First-principles data

compound; space group; case; method; substitution energy [eV]
V5B2Si; No. 69; Nb_V (3-fold site), 1 in every 20 substituted; PET-OMAD-S (machine-learned potential); 0.32